| Formula | Symmetry | System | Functional | Total magnetic moment change ΔM upon vacancy formation [μB] |
|---|---|---|---|---|
| Ca7Mg10Al16Te40 | R3 | neutral V_{Al} | DFT-r2SCAN | 0.00 |
| Ba3Ge4Se | I4/mcm | neutral V_{Se} | DFT-r2SCAN | 0.91 |
| LuGeSe3 | P2_1/c | neutral V_{Se} | HSE06+D3 | 0.00 |
| Zn20Ge2Si18AsN39 | P1 | neutral V_{Zn} | DFT-r2SCAN | 0.00 |
| Lu3ThV4O12 | Pm | neutral Vac_{O} | DFT-r2SCAN | 0.19 |
| V2SiO4 | Pnma | neutral Si vacancy | DFT-r2SCAN | 2 |
| AlNb4N5 | P6_3/mmc | neutral V_{Nb} | DFT-r2SCAN | 0.00 |
| Na4GeTe4 | P-42_1c | neutral V_{Ge} | r2SCAN+rVV10 | 0.00 |
| Gd2Pd2O7 pyrochlore | - | neutral V_{O} | DFT-r2SCAN | 0.00 |
| Pb3CdRu4O14 | R-3m | neutral V_{O} | r2SCAN+U | 2.15 |
| ordered Hf0.8Zr0.2N | I4/m | neutral V_{N} | DFT-r2SCAN | 0.00 |
| Sr(VO)2(AsO4)2 | P2_12_12_1 | neutral Vac_{As} | r2SCAN+U | 5 |